When gaseous MoH6 (name: molybdenum hexahydride) is calculated with ωB97X-D3(BJ), the shortest Mo-H distance (center to ligand) is 1.626 Å, the longest Mo-H distance (center to ligand) is 1.683 Å, the smallest H-Mo-H angle is 61 degrees and the largest H-Mo-H angle is 117 degrees.